DFT results

r2SCAN+rVV10 predicts that a shorted capacitor of tetragonal (P4mm) PbZr0.5Ti0.5O3 (001) between Cr(001) electrodes (16 cation planes thick, ending in (Zr,Ti)O2 below and PbO above, ordered alloy, bcc Cr strained to fit the film, abrupt single-domain model, polarized away from the top interface, planes counted from the interface that the polarization points away from) (remark: not checked against measurements) has an out-of-plane polar shift between the cation and anion sublattices at cation layer 7 of 0.48 Å, an out-of-plane polar shift between the cation and anion sublattices at cation layer 8 of 0.35 Å, an out-of-plane polar shift between the cation and anion sublattices at cation layer 9 of 0.48 Å, an out-of-plane polar shift between the cation and anion sublattices at cation layer 10 of 0.35 Å, an out-of-plane polar shift between the cation and anion sublattices at cation layer 11 of 0.47 Å and an out-of-plane polar shift between the cation and anion sublattices at cation layer 12 of 0.35 Å.